Computed values

CaGeMn in No. 129 by r²SCAN => Mn–Ge nearest-neighbor distance 2.63 Å, Ca–Ge nearest-neighbor distance 3.11 Å
ScCu2P2 in P-3m1 by r²SCAN => Cu–P nearest-neighbor distance 2.30 Å, Sc–P nearest-neighbor distance 2.69 Å
MgNi3(P2O7)2 in P21/c by r2SCAN+U => P–O nearest-neighbor distance 1.50 Å, Ni–O nearest-neighbor distance 2.01 Å, Mg–O nearest-neighbor distance 2.17 Å
Na8VAs4 in Fd-3m by r²SCAN => V–As nearest-neighbor distance 2.45 Å, Na–V nearest-neighbor distance 2.96 Å, Na–As nearest-neighbor distance 3.00 Å
CdCl$_{6}$GeSr in No. 102 by r2SCAN+rVV10 => Cd–Cl nearest-neighbor distance 2.63 Å, Ge–Cl nearest-neighbor distance 2.64 Å, Sr–Cl nearest-neighbor distance 2.85 Å
Ni3Pt in Pnma by r²SCAN => Ni–Pt nearest-neighbor distance 2.50 Å, Ni–Ni nearest-neighbor distance 2.53 Å
Hf$_{3}$RhSb$_{2}$Zr$_{3}$ in No. 189 by r²SCAN => Hf–Rh nearest-neighbor distance 2.65 Å, Zr–Sb nearest-neighbor distance 2.99 Å
AgF$_{6}$NaRb$_{2}$ in No. 225 by r²SCAN => Ag–F nearest-neighbor distance 2.07 Å, Na–F nearest-neighbor distance 2.24 Å, Rb–F nearest-neighbor distance 3.05 Å